{"formula": "AlGeTe", "sg": "R-3m", "case": "temperature: 300, carriers: holes, doping: 19", "xc": "r²SCAN", "mobility of holes at 300 K by AMSET along the second-best axis [cm²/(V s)]": 151, "share of polar phonons in the pure crystal's scattering of holes at 300 K [%]": 79, "rate at which polar phonons scatter holes in the pure crystal at 300 K [per ps]": 11.8, "mobility with 10¹⁹ holes per cm³ at 300 K by AMSET [cm²/(V s)]": 130, "conductivity with 10¹⁹ holes per cm³ at 300 K by AMSET [S/cm]": 209, "holes' deformation potential [eV]": 3.3}